Computed values

compound; symmetry; system; method; remark; result
Ru; P6_3/mmc, #194; Ni substitutional; PBEsol on r2SCAN geometries; not checked against measurements; heat of solution of Ni from bulk nickel 0.43 eV
CoAl; Pm-3m, #221; C at a vacancy trap on the Al sublattice, C coordinated by 4 Co and 1 Al, vacancy formation energy included, C from CH4 releasing H2, removed Al referenced to elemental Al; r2SCAN; "not checked against measurements; run without spin, though r2SCAN would give the crystal moments"; "solution energy without ZPE correction 6.05 eV; E_sol (with ZPE) 5.48 eV"
single interstitial Sn atom in a-Ti37Al27C36; -; starting positions at the largest voids, after relaxation, mean over sites; r2SCAN; "not checked against measurements; a learned potential made the glass"; heat of solution relative to bulk Sn 1.34 eV
single interstitial Al atom in a-Y2Si2O7; -; q = +3 e, Fermi level in mid-gap, arithmetic mean over the global-minimum sites of the cells; r2SCAN+rVV10 on r2SCAN geometries; "not checked against measurements; a learned potential made the glass"; "heat of solution relative to bulk Al -3.58 eV; solution energy relative to a free aluminum atom -7.32 eV"
Ti2AlN; P63/mmc; W on Al's site; RPBE on r2SCAN geometries; not checked against measurements; W impurity formation energy, referenced to bulk W and bulk Al 1.60 eV
interstitial Cd solute atom in hydrogenated amorphous silicon carbonitride SiCN:H (39% H); -; net charge 0, mean of per-cell minimum-energy sites; r2SCAN+rVV10 on r2SCAN geometries; "not checked against measurements; the glass is a bond-switching model"; "heat of solution relative to bulk Cd 0.88 eV; solution energy relative to a free cadmium atom -0.46 eV"
TaSi2; P6222; F trapped at a vacancy of Si, F next to 1 Si and 1 Ta, including the vacancy's formation, F taken from F2 gas, removed Si referred to the pure element; r2SCAN+rVV10 on rescaled r2SCAN geometries; not checked against measurements; "solution energy without ZPE correction 0.11 eV; ΔE_sol (with r2SCAN ZPE correction) 0.13 eV"
a-SiO2 after densification; -; one N2 molecule, energetically preferred site in one glass model, centered 2.83 Å from the nearest atom of the unperturbed network, closest approach N–O at 2.70 Å; r2SCAN+rVV10; "not checked against measurements; the glass is a bond-switching model"; "binding energy of the dissolved species in the host (free gas as zero, negative if bound) 0.03 eV; vibrational zero-point contribution to the solution energy E_sol 0.04 eV"
MoP; P-6m2, #187; Al incorporated on the Mo sublattice, chemical potentials bounded by the elemental phases or spontaneous vacancy formation, competing compounds not considered; r2SCAN; not checked against measurements; "solution energy of Al under Mo-rich conditions, relative to bulk Al 2.33 eV; solution energy of Al under P-rich conditions, relative to bulk Al 0.92 eV"
Ir; Fm-3m, #225; S bound to a monovacancy, vacancy creation plus S insertion beside 8 Ir, H2S dissociating to supply S and give off H2; r2SCAN; not checked against measurements; "solution energy without ZPE correction 2.71 eV; E_sol (with ZPE) 2.62 eV"
ZrB2; P6/mmm; Cu on Zr's site, rich limits set by the pure elements or spontaneous vacancies, ignoring other compounds; RPBE on r2SCAN geometries; "not checked against measurements; may not be converged with the cell's size"; "solution energy of Cu under Zr-rich conditions, relative to bulk Cu 4.70 eV; solution energy of Cu under B-rich conditions, relative to bulk Cu 1.71 eV"
WN; Pm-3m; Ru on N's site, rich limits set by the pure elements or spontaneous vacancies, ignoring other compounds; PBEsol on r2SCAN geometries; not checked against measurements; "solution energy of Ru under W-rich conditions, relative to bulk Ru 1.75 eV; solution energy of Ru under N-rich conditions, relative to bulk Ru 2.84 eV"
P-doped silica glass (PSG, atomic P/Si = 1/8, Si32P4O74 supercell); -; one Kr atom, energetically preferred site in one glass model, centered 3.29 Å from the nearest atom of the unperturbed network, closest approach Kr–O at 3.32 Å; PBE0-D3(BJ) on r2SCAN+rVV10 geometries; "not checked against measurements; the glass is a bond-switching model"; binding energy of the dissolved species in the host (free gas as zero, negative if bound) -0.32 eV
ZrN; Fm-3m, #225; interstitial Mn atom; PBEsol on r2SCAN geometries; not checked against measurements; heat of solution of Mn from bulk manganese 6.64 eV
amorphous Al2SiO5; -; one N2 molecule, at one cell's lowest site, centred 2.49 Å from the nearest atom of the undisturbed glass, closest contact N to O 2.60 Å; r2SCAN+rVV10; "not checked against measurements; a learned potential made the glass; bonds of the glass change; counted from a lower form of the glass"; "binding energy of the dissolved species in the host (free gas as zero, negative if bound) 0.50 eV; vibrational zero-point contribution to the solution energy E_sol 0.06 eV"
Nb2N; P-31m, #162; interstitial Cu atom; r2SCAN; not checked against measurements; heat of solution of Cu from bulk copper 4.05 eV
NbC; Fm-3m; H trapped at a vacancy of C, H next to 6 Nb, including the vacancy's formation, H taken from H2 gas, removed C referred to the pure element; PBEsol on rescaled r2SCAN geometries; "not checked against measurements; the defect's cell may have distorted, which slightly raises its energy"; "solution energy without ZPE correction -0.12 eV; ΔE_sol (with r2SCAN ZPE correction) -0.13 eV"
RuAl; Pm-3m, #221; interstitial P atom, most stable position, P coordination: 2 Al + 4 Ru, P precursor: PH3, by-product: H2; r2SCAN+rVV10 on rescaled r2SCAN geometries; not checked against measurements; "solution energy without ZPE correction 2.70 eV; ΔE_sol (with r2SCAN ZPE correction) 2.56 eV"
Cu; Fm-3m; Ti on Cu's site; PBEsol on r2SCAN geometries; not checked against measurements; heat of solution of Ti from bulk titanium 0.15 eV
VN; P-6m2, #187; W incorporated on the vanadium sublattice; RPBE on r2SCAN geometries; not checked against measurements; W impurity formation energy, referenced to bulk W and bulk V 1.19 eV
NiAl; Pm-3m, #221; Cl at a vacancy trap on the Ni sublattice, Cl coordinated by 8 Al and 6 Ni, vacancy formation energy included, Cl from HCl releasing H2, removed Ni referenced to elemental Ni; PBEsol on rescaled r2SCAN geometries; not checked against measurements; "solution energy without ZPE correction 4.16 eV; ΔE_sol (with r2SCAN ZPE correction) 4.13 eV"
interstitial Zn atom in a-SiO2 with an OH:Si ratio of 1:6; -; net charge 0, mean of per-cell minimum-energy sites; r2SCAN; "not checked against measurements; the glass is a bond-switching model"; "heat of solution relative to bulk Zn 0.54 eV; solution energy relative to a free zinc atom -0.94 eV"
ZrO2 glass; -; one Ne atom, energetically preferred site in one glass model, centered 2.32 Å from the nearest atom of the unperturbed network, closest approach Ne–O at 2.48 Å; r2SCAN+rVV10; "not checked against measurements; a learned potential made the glass"; "binding energy of the dissolved species in the host (free gas as zero, negative if bound) 0.23 eV; vibrational zero-point contribution to the solution energy E_sol 0.03 eV"
TiN; Fm-3m, #225; Si incorporated on the Ti sublattice, chemical potentials bounded by the elemental phases or spontaneous vacancy formation, competing compounds not considered; PBEsol on r2SCAN geometries; not checked against measurements; "solution energy of Si under Ti-rich conditions, relative to bulk Si 2.38 eV; solution energy of Si under N-rich conditions, relative to bulk Si -0.16 eV"
interstitial Cs solute atom in hydrogen-containing amorphous silicon nitride (SiN:H, 20% H); -; q = +1 e, Fermi level in mid-gap, arithmetic mean over the global-minimum sites of the cells; HSE06 on r2SCAN geometries; "not checked against measurements; the glass is a bond-switching model; the glass settled further in some cells; the guest binds to a flaw of the glass in some cells"; solution energy relative to a free cesium atom -1.33 eV
single interstitial Zn atom in a-CaMgSi2O6; -; q = +2 e, Fermi level in mid-gap, arithmetic mean over the global-minimum sites of the cells; r2SCAN+rVV10 on r2SCAN geometries; "not checked against measurements; a learned potential made the glass"; "heat of solution relative to bulk Zn -0.07 eV; solution energy relative to a free zinc atom -1.76 eV"
amorphous SiN:H containing 20 at.% hydrogen (modeled as Si44N62H26); -; one CO molecule, energetically preferred site in one glass model, centered 2.26 Å from the nearest atom of the unperturbed network, closest approach C–H at 2.28 Å; r2SCAN+rVV10; "not checked against measurements; the glass is a bond-switching model; for the intact gas, which may also react with the glass"; "binding energy of the dissolved species in the host (free gas as zero, negative if bound) -0.04 eV; vibrational zero-point contribution to the solution energy E_sol 0.05 eV"
single interstitial Li atom in a-MgAl2O4; -; q = +1 e, Fermi level in mid-gap, arithmetic mean over the global-minimum sites of the cells; DD-PBE0 on r2SCAN geometries; "not checked against measurements; a learned potential made the glass"; solution energy relative to a free lithium atom -3.98 eV
silicon oxycarbide (amorphous, 9 at% C, 0 at% H, model formula Si42C10O64); -; one HF molecule, energetically preferred site in one glass model, centered 2.59 Å from the nearest atom of the unperturbed network, closest approach H–O at 1.71 Å; rev-vdW-DF2 on r2SCAN+rVV10 geometries; "not checked against measurements; the glass is a bond-switching model; for the intact gas, which may also react with the glass"; binding energy of the dissolved species in the host (free gas as zero, negative if bound) -0.47 eV
TiSi2; Fddd, #70; Ni incorporated on the Si sublattice, chemical potentials bounded by the elemental phases or spontaneous vacancy formation, competing compounds not considered; optB86b-vdW on r2SCAN geometries; not checked against measurements; "solution energy of Ni under Ti-rich conditions, relative to bulk Ni 0.27 eV; solution energy of Ni under Si-rich conditions, relative to bulk Ni 1.09 eV"
an extra Mo atom in organosilicate glass (SiCOH) with two methyl groups to three Si; -; charge 0, mean over cells' lowest sites; PBEsol on r2SCAN geometries; "not checked against measurements; the glass is a bond-switching model"; "heat of solution relative to bulk Mo 5.71 eV; solution energy relative to a free molybdenum atom -1.40 eV"
amorphous SiOCN with 11% H (modelled as Si40O40N18C10H14); -; one H2 molecule, at one cell's lowest site, centred 2.55 Å from the nearest atom of the undisturbed glass, closest contact H to H 2.40 Å; PBE0-D3(BJ) on r2SCAN+rVV10 geometries; "not checked against measurements; the glass is a bond-switching model"; binding energy of the dissolved species in the host (free gas as zero, negative if bound) -0.17 eV